First-principles data

[LDA] tetragonal Cu2CrGeSe4 (I-42m, No. 121) (remark: doubtful: it includes the strain energy of another functional's geometry): formation energy per atom = 0.0 eV/atom
[r2SCAN] tetragonal ordered Mg0.4Cd0.6Se0.2Te0.8 (I4mm, No. 107): V/N = 27 Å³/atom
[LDA] rhombohedral BAl3PSb3 (R3m, No. 160): mean density of states in a window of roughly ±0.2 eV centred on E_F = 0.087 states/eV per atom
[PBE0@PBE] trigonal ordered MoSe0.25Te1.75 (P3m1, No. 156), under biaxial strain of -1.2% in the (0001) plane: computed minimum direct band gap = 1.736 eV
[r2SCAN] orthorhombic Ba4SbTe2I (Cmme, No. 67): computed band gap E_g = 0.6 eV
[HSE06] tetragonal SrPd2CdAl (I-4m2, No. 119), lattice fixed to that of SrPd2GaAl: computed band gap E_g = 0.0 eV
[PET-OMat-S (machine-learned potential)] orthorhombic Au6InSn (Cmmm, No. 65): VRH shear modulus G = 16.92 GPa, Young's modulus (Voigt–Reuss–Hill average) = 47.85 GPa, Poisson's ratio from the Hill-averaged bulk and shear moduli = 0.413, polycrystalline longitudinal sound velocity = 2.782 km s⁻¹, shear sound speed (polycrystalline) = 1.069 km s⁻¹, Θ_D (elastic) = 133.3 K
[HSE06+D3] rhombohedral Sb2Se2Te (R-3m, No. 166): computed band gap E_g = 0.8 eV
[PBEsol] monoclinic NiIrGe2 (P21/c, No. 14): mean density of states in a window of roughly ±0.4 eV centred on E_F = 0.332 states/eV per atom
[MS1] NiCN2 (Cmcm): net magnetic moment μ = 0.0 μB per atom
[MS2] cubic Sn3As4 (P-43m, No. 215), P = 1 GPa: V/N = 27 Å³/atom
[AM05] CdSnMg2Te4 (I-4): harmonic mean of the directional hole effective masses = 0.589 m_e
[LAK] trigonal CaBSbO5 (P3121, No. 152) (remark: doubtful: it includes the strain energy of another functional's geometry): formation energy per atom = -2.3 eV/atom
[BEEF-vdW] trigonal ordered GaTe0.5S0.5 (P-3m1, No. 164), uniaxial strain ε = -1.6% along [1-100]: V/N = 28 Å³/atom
[r2SCAN] rhombohedral W4Mo3 (R-3m, No. 166), under biaxial strain of +1.2% in the (0001) plane: V/N = 16 Å³/atom
[PBEsol] Hg7O3Cl2 (Pbcm), -2% biaxial strain in the (001) plane: energy difference ΔE with respect to the unstrained lattice = 3.276 meV/atom, mean in-plane stress σ_∥ (positive = tensile) = -1.130 GPa